Simulation summary

When KSi2BO6 (R3) is calculated with DFT-r2SCAN, the ΔHf is -2.79 eV atom⁻¹.
We ran r2SCAN+rVV10 on Ba2IrTaSe6 (R-3) and found that its ΔHf is -1.18 eV atom⁻¹.
We ran DFT-r2SCAN on HfBe2C2 (P-3m1) and found that its ΔHf is -0.55 eV atom⁻¹.
We ran DFT-r2SCAN on Sr2Fe2O5 (Ima2) and found that its ΔHf is -2.39 eV atom⁻¹. When Sr2Fe2O5 (Ima2) is measured, the formation enthalpy is -509.6 kcal/mol (298 K).
We ran r2SCANh on Na2PtH4 (P4/mmm) and found that its ΔHf is -0.47 eV atom⁻¹.
We ran r2SCAN+rVV10 on Mg3Mn2ZnP4 (P3m1) and found that its ΔHf is -0.63 eV atom⁻¹.
When lanthanum sulfoiodide (LaSI) (P6_3mc) is calculated with r2SCAN+D4, the ΔHf is -2.11 eV atom⁻¹.
We ran DFT-r2SCAN on Cs2AgReCl6 (Fm-3m) and found that its ΔHf is -1.34 eV atom⁻¹.